Calculations on CaCuGeO4·H2O (P2_1/c) with DFT (r2SCAN) yield an electron density of states mass of 12 m_e, an effective density of conduction states at 300 K of 1.1e+21 per cm³, a distance to the next conduction band of its spin of 0.00 eV, a hole mass of 45 m_e, a hole density of states mass of 15 m_e and an effective density of valence states at 300 K of 1.5e+21 per cm³.